At the r2SCAN meta-GGA level, the (010) surface of MgTi4N5 (Immm) shows a surface energy of 1.43 J/m².
At the r2SCAN meta-GGA level, SrGaH5 (No. 62) shows a shear modulus of 17 GPa and a Young's modulus of 41 GPa.